{"formula": "Mn2PdZn9 intermetallic", "sg": "No. 12", "xc": "r²SCAN", "formation energy from the elements [eV/atom]": -0.14}
{"formula": "magnesium aluminum telluride (MgAl2Te4)", "sg": "No. 121", "xc": "r²SCAN+rVV10", "computed slope of the minimum direct gap vs. ln(V/V_0) [eV]": -1.57, "bulk modulus −V(∂P/∂V) [GPa]": 33.1}
{"formula": "Ca3Ni2Al7 intermetallic", "sg": "No. 166", "xc": "r²SCAN", "L* (CIELAB colour)": 77, "CIELAB a* (+ red, − green)": 2, "b* coordinate in CIELAB colour space": -2, "CIELAB chroma C*": 2}
{"formula": "Ca2PdSn2 intermetallic", "sg": "No. 127", "xc": "r²SCAN", "electronic density of states at the Fermi level N(E_F) [per eV per atom]": 0.24}
{"formula": "strontium yttrium germanide (SrYGe3)", "sg": "No. 63", "xc": "r²SCAN", "average Bader volume per Sr atom [Å^3]": 19.8, "average Bader volume per Y atom [Å^3]": 17.2, "average Bader volume per Ge atom [Å^3]": 28.6}
{"formula": "barium lead telluride (BaPb3Te4)", "sg": "No. 65", "xc": "r²SCAN+rVV10", "E above hull [meV atom⁻¹]": 29, "atomization energy per atom [eV/atom]": 3.56, "ρ [g/cc]": 7.23, "DFT+SOC formation energy [eV/atom]": -0.793}
{"formula": "Ca2MgIr2Al", "sg": "Ibam", "xc": "r²SCAN", "elastic constant C44 [GPa]": 38.9, "elastic constant C55 [GPa]": 37.3, "elastic constant C66 [GPa]": 39.5}
{"formula": "MgCo3Al2 intermetallic", "sg": "No. 123", "xc": "r²SCAN", "V_zz(Mg) [×10²¹ V/m²]": -0.05, "asymmetry parameter of the electric field gradient at Mg": 0.00, "absolute value of the nuclear quadrupole coupling constant of magnesium [MHz]": 0.253, "highest-frequency Mg NQR line [MHz]": 0.076, "V_zz(Al) [×10²¹ V/m²]": -0.18, "asymmetry parameter of the electric field gradient at Al": 0.00}
{"formula": "TaMn4Ru", "sg": "F-43m", "xc": "r²SCAN", "small-sphere absorption in water over the 400–700 nm range [μm²/μm³]": 9.0, "small-sphere absorption in water over the 700–1350 nm range [μm²/μm³]": 2.9}
{"formula": "titanium gallium antimonide (TiGaSb)", "sg": "No. 129", "xc": "r²SCAN", "cell volume per atom [Å³/atom]": 19.3}
{"formula": "SrSbO2Te", "sg": "No. 63", "xc": "r²SCAN", "m_e* [m₀]": 0.35}
{"formula": "CuZn2SbSe4", "sg": "No. 121", "xc": "r²SCAN+rVV10", "E above hull [meV atom⁻¹]": 135, "atomization energy per atom [eV/atom]": 3.04, "ρ [g/cc]": 5.34, "DFT+SOC formation energy [eV/atom]": -0.399}